Simulation summary

Q: What does r2SCAN give for Gd2Ni2In [Cmmm]?
A: The electrons per atom (filled shells, Gd 5d) is 2.2, the band centre from the Fermi level (filled shells, Gd 5d) is -2.24 eV, the electrons per atom (filled shells, Gd 4f) is 7.1, the band centre from the Fermi level (filled shells, Gd 4f) is -5.11 eV, the electrons per atom (filled shells, Ni 3d) is 8.9 and the band centre from the Fermi level (filled shells, Ni 3d) is -1.88 eV.

Q: What does r2SCAN give for ZrCu4Ga [F-43m]?
A: The electrons per atom (filled shells, Zr 4d) is 3.2, the band centre from the Fermi level (filled shells, Zr 4d) is -3.18 eV, the electrons per atom (filled shells, Cu 3d) is 9.7, the band centre from the Fermi level (filled shells, Cu 3d) is -3.94 eV, the electrons per atom (filled shells, Ga 4s) is 1.2 and the band centre from the Fermi level (filled shells, Ga 4s) is -7.51 eV.